Crystal & Symmetry & Method & Result \\
\hline
Li$_{2}$TlAsS$_{4}$ & #121 & r2SCAN shifted to the HSE06 gap & index of refraction at 589 nm for light polarized perpendicular to the c-axis 2.55; n (E ∥ c, λ = 589 nm) 2.48 \\
HfNiIrSn & #216 & DFT (r2SCAN) & mean net atomic charge of Hf from Bader analysis 1.70 e; mean net atomic charge of Ni from Bader analysis -0.39 e; mean net atomic charge of Ir from Bader analysis -1.71 e; mean net atomic charge of Sn from Bader analysis 0.39 e \\
Ba3Al3Si2 & Cmcm & DFT (r2SCAN) & interband ε$_{2}$ at 0.5 eV 21; interband ε$_{2}$ at 0.75 eV 24; interband ε$_{2}$ at 1 eV 20; interband ε$_{2}$ at 1.25 eV 15; interband ε$_{2}$ at 1.5 eV 13; interband ε$_{2}$ at 2 eV 14 \\
C$_{10}$H$_{10}$N$_{8}$O$_{6}$S & #15 & r2SCAN+rVV10 & m$_{e}$* at 9° from [10−1] 2.2 m₀; electron effective mass along the b axis 3.7 m₀; m$_{e}$* at 14° from [101] 7.7 m₀ \\
CaIr$_{2}$O$_{6}$ & #62 & DFT (r2SCAN) & Bader volume averaged over Ca sites 11.1 Å3; Bader volume averaged over Ir sites 11.5 Å3; Bader volume averaged over O sites 11.8 Å3 \\
C30H38N6O2 & P-1 & r2SCAN+rVV10 & nearest-neighbour C–H distance 1.08 Å; nearest-neighbour C–N distance 1.16 Å; nearest-neighbour C–O distance 1.34 Å; minimum C–C interatomic distance 1.37 Å \\
LaMg6Zn6 & Immm & DFT (r2SCAN) & ε$_{1}$ at 633 nm -26; ε″(633 nm) 28 \\
Bi$_{2}$PaMoO$_{8}$ & #65 & DFT (r2SCAN) & magnetic moment per atom 0.00 μ_B/atom \\
Ca2LaPd & Pnma & DFT (r2SCAN) & D(E$_{F}$) 0.96 per eV per atom \\
AlPoCl & Pnnm & r2SCAN shifted to the HSE06 gap with spin–orbit coupling & calculated absorption edge offset above E$_{g}$ 0.02 eV; photon energy hν at the 10 per micron onset of direct absorption 3.04 eV; direct-transition absorption coefficient α(589 nm) 0.00 per μm; limiting efficiency of a 0.5-micrometre-thick solar cell based on the direct absorption spectrum 12.8 % \\
Cs$_{2}$K$_{3}$NpO$_{6}$ & #12 & r2SCAN shifted to the HSE06 gap & photon energy hν at the 1 per micron onset of direct absorption 4.30 eV; calculated absorption edge offset above E$_{g}$ 1.01 eV; photon energy hν at the 10 per micron onset of direct absorption 4.42 eV; direct-transition absorption coefficient α(589 nm) 0.00 per μm; limiting efficiency of a 0.5-micrometre-thick solar cell based on the direct absorption spectrum 0.3 % \\
Al$_{2}$CS & #122 & DFT (r2SCAN) & K$_{0}$ 121 GPa \\
C$_{15}$H$_{11}$Cl$_{2}$NO$_{4}$ & #2 & r2SCAN+rVV10 & energy above the convex hull 368 meV/atom; cohesive energy 5.02 eV per atom; ρ 1.59 g/cc \\
Ca2Pt4AgSn3 & P-4m2 & DFT (r2SCAN) & plasma energy 4.25 eV; v$_{F}$,rms 5.21 ×10⁵ m/s; ρ$_{0λ}$ product 15.3 ×10⁻¹⁶ Ω m²; plasma frequency along the direction where it is lowest 3.64 eV; highest plasma frequency ω$_{p}$ in any direction 4.52 eV; ρλ product along the best axis 12.8 ×10⁻¹⁶ Ω m² \\
NaMoSi$_{2}$O$_{6}$ & #15 & r2SCAN+U shifted to the HSE06 gap & RI at 589 nm (vibration direction 41° from a) 1.81; refractive index n at 6° from [010] (λ = 589 nm) 1.82; refractive index (589 nm, 49° from c) 1.87 \\
Fr$_{3}$YF$_{7}$ & #8 & r2SCAN shifted to the HSE06 gap & photon energy hν at the 1 per micron onset of direct absorption 3.01 eV; calculated absorption edge offset above E$_{g}$ 0.12 eV; photon energy hν at the 10 per micron onset of direct absorption 3.32 eV; direct-transition absorption coefficient α(589 nm) 0.00 per μm; limiting efficiency of a 0.5-micrometre-thick solar cell based on the direct absorption spectrum 4.4 % \\